Simulation summary

trigonal GeO8PbSi2 (space group No. 156)
functional: r²SCAN+rVV10
electron effective mass: 0.62 electron masses

Si2N2O (space group Cmc21), +1% biaxial strain in the (001) plane, other dimensions held
functional: revPBE+D3(BJ)
electron effective mass: 0.48 electron masses

tetragonal Ag2Ge3La2O10 (space group No. 139)
functional: LDA
electron effective mass: 0.23 electron masses

rhombohedral AlGa2InO6 (space group No. 146)
functional: PBE
electron effective mass: 0.24 electron masses

cubic CdGa4MgO8 (space group No. 216), uniaxial strain ∥ [110]: -2%
functional: PBEsol
electron effective mass: 0.24 electron masses

hexagonal Hf3N8Si3 (space group No. 174)
functional: PBEsol
electron effective mass: 0.43 electron masses

monoclinic GaInN4ScY (space group No. 10)
functional: PBEsol
remark: doubtful: the gap is so narrow that the bands may be inverted
electron effective mass: 0.07 electron masses

monoclinic Al3InO8Zn2 (space group No. 8), uniaxial strain ∥ [100]: +2%
functional: PBEsol+D3(BJ)
electron effective mass: 0.29 electron masses

orthorhombic ordered Hf0.25Zr0.75O2 (space group No. 38), biaxially strained by -2% in the (001) plane
functional: PBE
electron effective mass: 0.89 electron masses

hexagonal SeZn, biaxially strained by -0.75% in the (0001) plane
functional: LDA
electron effective mass: 0.09 electron masses
measured: unstrained SeZn (phase not stated): electron mass 0.17 m_e (300 K, zincblende and wurtzite not distinguished)

monoclinic MoS2Te2W (space group No. 8), (100) biaxial strain, ε∥ = +1.5%, ε⊥ = 0
functional: LDA
electron effective mass: 0.54 electron masses

AlCl3, two-dimensional crystal, -1% in-plane biaxial strain
functional: r²SCAN
remark: doubtful
electron effective mass: 1.26 electron masses

rhombohedral ordered Ge0.1Si0.9 (space group No. 160)
functional: GFN1-xTB (tight binding)
electron effective mass: 0.38 electron masses

cubic perovskite F3KMg (space group No. 221)
functional: WC
electron effective mass: 0.51 electron masses

orthorhombic Ba3In2O3Se3 (space group No. 44)
functional: r²SCAN
electron effective mass: 0.41 electron masses

trigonal ordered In0.25Ga0.75Se (space group No. 156), biaxially strained by -0.5% in the (0001) plane
functional: PBEsol+D3
electron effective mass: 0.09 electron masses

fluorite TiO2 (space group Fm-3m)
functional: PBEsol
electron effective mass: 0.67 electron masses
measured: TiO2 (anatase, I41/amd): electron mass 1 m_e (approximate)

Ba3HfTi2O9 (space group P4/mmm), at 15 GPa
functional: GLLB-SC
electron effective mass: 0.79 electron masses

monoclinic Cl3Y2 (space group No. 12), (001) biaxial strain, ε∥ = +3.6%, ε⊥ = 0
functional: PBE
electron effective mass: 2.37 electron masses

monoclinic Ge3S2Se2Sn (space group No. 6), uniaxial ε_[010] = +2.4%, ε⊥ = 0
functional: PBEsol
remark: doubtful
electron effective mass: 0.30 electron masses

tetragonal Ag2KPS4 (space group No. 121), pressure: 6 GPa
functional: PBEsol
electron effective mass: 0.23 electron masses

BaSrZr2O6 (space group P4/mmm), +6.75% shear strain between [100] and [001]
functional: LDA
electron effective mass: 0.47 electron masses

Cl4Cr3InO4, two-dimensional crystal, -1.5% in-plane biaxial strain
functional: PBEsol
electron effective mass: 1.08 electron masses

orthorhombic CaO3Si (space group No. 62)
functional: LDA
electron effective mass: 0.49 electron masses